Computed values

[LAK on r²SCAN geometries] low-density amorphous structure of InGaZnO₄ at 5.53 grams per cubic centimetre, O atom (bonded to 1 In, 1 Ga and 1 Zn at 1.81 to 2.07 Å), no defects, quench #2 (remark: such values missed their lab check; a learned potential made the glass): ¹⁷O quadrupole coupling constant (C_Q) = 4.55 MHz